r2SCAN+D3(BJ) run on monoclinic GaAlB2N4 (space group Cm), -3% biaxial strain in (100), no Poisson relaxation finished: CBM effective mass = 0.58 m_0
rev-vdW-DF2 run on rhombohedral AsI3 (space group R-3), +1.6% axial strain in the [1-100] direction finished: CBM effective mass = 0.48 m_0
DFT (LDA) run on tetragonal MgLaYO4 (space group I4mm) finished: CBM effective mass = 0.55 m_0
DFT (PBE) run on defect chalcopyrite HgAl2Te4 finished: CBM effective mass = 0.14 m_0
DFT (LDA) run on rhombohedral GeBi2Te4 (space group R-3m), (0001) plane strained biaxially by -1% (remark: doubtful) finished: CBM effective mass = 0.11 m_0
DFT (PBE) run on Li2Cu2NCl (space group Immm), +0.5% biaxial strain in the (010) plane (remark: doubtful) finished: CBM effective mass = 0.45 m_0
DFT (PBEsol) run on rhombohedral LiLa2FeO6 (space group R-3), (0001) plane strained biaxially by +1.2% finished: CBM effective mass = 1.13 m_0
rev-vdW-DF2 run on H2SeO3 (space group P1), at 6 GPa finished: CBM effective mass = 0.90 m_0
DFT (PBE) run on rhombohedral GaAl6P7 (space group R3m), fixed GaAl6As7 cell finished: CBM effective mass = 0.14 m_0
DFT (PBEsol) run on tetragonal Bi2ScAlO6 (space group P4/mmm) finished: CBM effective mass = 0.15 m_0
DFT (r2SCAN) run on monoclinic NaOH (space group P21/m), -1% biaxial strain in the (001) plane finished: CBM effective mass = 0.51 m_0
DFT (r2SCAN) run on cubic HfO2 (space group Fm-3m) finished: CBM effective mass = 0.81 m_0
DFT (PBE) run on monoclinic ZnSnO2 (space group Pm) finished: CBM effective mass = 0.41 m_0
DFT (r2SCAN) run on orthorhombic In2AlP2Sb (space group Imm2), ε = +2% along [001], all other strain components zero finished: CBM effective mass = 0.08 m_0
PBE+D3(BJ) run on tetragonal K2Mg2SbBi (space group P4mm) finished: CBM effective mass = 0.10 m_0
DFT (PBE) run on monoclinic Cu2PbO2 (space group C2/c), (010) plane strained biaxially by -0.75% finished: CBM effective mass = 0.43 m_0
DFT (PBE) run on Mg3CdO4 (space group P2/m) finished: CBM effective mass = 0.27 m_0
PBEsol+D3(BJ) run on trigonal In3GaAl2P6 (space group P3m1) finished: CBM effective mass = 0.13 m_0
GFN1-xTB (tight binding) run on ZrSSe, ultrathin sheet, isotropic in-plane strain of +0.8% finished: CBM effective mass = 1.14 m_0
DFT (PBEsol) run on orthorhombic ZrSiO4 (space group Cmmm) finished: CBM effective mass = 0.57 m_0
DFT (r2SCAN) run on orthorhombic SiO2 (space group Ima2) finished: CBM effective mass = 0.61 m_0 [experiment: SiO2 (amorphous): electron mass = 0.5 m_e (film, tunnelling effective mass, thermally grown thin oxide, Fowler-Nordheim tunnelling)]
rVV10 run on tetragonal YNbO4 (space group P-4m2), external pressure of 2 GPa (remark: doubtful) finished: CBM effective mass = 0.63 m_0
DFT (LDA) run on rhombohedral CdZnSn2O6 (space group R3), (10-10) plane strained biaxially by -1.5% finished: CBM effective mass = 0.19 m_0
revTPSS run on monoclinic Pb3Hg2S5 (space group C2/m) (remark: doubtful: the gap is so narrow that the bands may be inverted) finished: CBM effective mass = 0.20 m_0
DFT (PBEsol) run on monoclinic BiSbO4 (space group P21/c) finished: CBM effective mass = 0.50 m_0
DFT (r2SCAN) run on monoclinic Cs3Bi7Se12 (space group Cm) finished: CBM effective mass = 0.23 m_0
DFT (PBEsol) run on monoclinic K2BiCPO7 (space group P21/m), +4.5% axial strain in the [100] direction finished: CBM effective mass = 1.12 m_0
DFT (LDA) run on BN (space group Fmm2), +1.2% uniaxial strain along [100] finished: CBM effective mass = 0.47 m_0
DFT (PBEsol) run on orthorhombic K5CsS6 (space group Amm2) finished: CBM effective mass = 0.53 m_0
PBE+D3(BJ) run on monoclinic HfPtS4 (space group P2/m) finished: CBM effective mass = 0.43 m_0
DFT (r2SCAN) run on GaSe, sheet finished: CBM effective mass = 0.17 m_0
DFT (PBEsol) run on cubic Rb4Br3Cl (space group Im-3m) finished: CBM effective mass = 0.32 m_0